DFT results

Compound, Symmetry, Functional, MAE density [MJ/m³], E_MCA [meV per magnetic atom], Spin-only saturation magnetization μ₀M_s [T]
AlMoPt₆, "P4/mmm, tetragonal", r²SCAN + SOC, -0.71, -0.53, 0.12